Computed values

When Ga4B3Sb7 (R3m) is calculated with DFT (PBEsol), the formation energy per atom is 0.3 eV/atom. When cubic ordered Ba0.5Sr0.5RuO3 (Fm-3m) is calculated with SevenNet-l3i5 (machine-learned potential), the formation energy per atom is -1.7 eV/atom. We ran DFT (PBEsol) on Y2AuCuSb4 (P-4m2) and found that its formation energy per atom is -0.7 eV/atom. When monoclinic YGa5N6 (Cm) is calculated with vdW-DF-C09, the formation energy per atom is -0.9 eV/atom. We ran DFT (PBE) on TlAu3S2 (C2/m) and found that its formation energy per atom is -0.1 eV/atom. We ran DFT (PBE) on tetragonal ordered Al0.5In0.5N (P-4m2) and found that its formation energy per atom is -0.6 eV/atom. When W3CrO12 (Pmmm) is calculated with DFT (PBEsol) (remark: doubtful: it includes the strain energy of another functional's geometry), the formation energy per atom is -1.9 eV/atom. We ran DFT (PBE) on In3Ga2AlP6 (P3m1) and found that its formation energy per atom is -0.3 eV/atom. We ran TPSS on cubic zirconium dioxide (remark: doubtful: it includes the strain energy of another functional's geometry) and found that its formation energy per atom is -3.5 eV/atom. In experiments on ZrO2 (phase not stated), the formation enthalpy is -1097 kJ/mol (298 K). We ran DFT (PBE) on 4H-silicon carbide (P63mc starting geometry (form 1)) and found that its formation energy per atom is -0.3 eV/atom. Experimentally, it has a formation enthalpy of -66.6 kJ/mol (4H). We ran MACE-MPA-0 (machine-learned potential) on cubic Cd2RhV (Fm-3m) and found that its formation energy per atom is 0.1 eV/atom. We ran PBE+D3(BJ) on Cd5PbS6 (Cm) (remark: doubtful: it includes the strain energy of another functional's geometry) and found that its formation energy per atom is -0.6 eV/atom. When tetragonal ZnPbTe2 (P-4m2) is calculated with PBE+D3(BJ), the formation energy per atom is -0.2 eV/atom. We ran PET-MAD-S 1.6 (machine-learned potential) on cubic ordered GaSb0.75As0.25 (P-43m) and found that its formation energy per atom is -0.3 eV/atom. When NiSi (P63/mmc) (started as NiAs type) is calculated with DFT (PBEsol), the formation energy per atom is -0.5 eV/atom. In the lab, NiSi (Pnma) shows a formation enthalpy of -20.5 kcal/mol (298 K). When orthorhombic Ta3CS2 (Amm2) is calculated with r²SCAN+rVV10 (remark: doubtful: it includes the strain energy of another functional's geometry), the formation energy per atom is -0.5 eV/atom.